DFT results

Formula & Symmetry & Case & Method & Remark & Result \\
\hline
cubic gallium(III) arsenide & F-43m & recoil event initiated on the arsenic sublattice, PKA bonded to 4 Ga, 144-atom supercell, T = 0 K, recoil about 3° off [111] and 68° from the direction to a bonded neighbor, impact parameter 2.1 Å with the Ga atom 4.2 Å ahead, single trajectory at a PKA energy of 11.9 eV & r2SCAN & not checked against measurements & excess potential energy ΔE_pot over the pristine lattice at the trajectory's highest-energy snapshot 10.69 eV \\
tetragonal Hf0.5Zr0.5O2:Sn (P42/nmc, Sn at 6.25% of cations) & - & fully relaxed, single Hf15Zr15Sn2O64 SQS & r²SCAN+rVV10 & - & mean Bader charge on Sn atoms 2.58 e; mean Bader charge on Hf atoms 2.74 e; mean Bader charge on Zr atoms 2.70 e; mean Bader charge on O atoms -1.36 e \\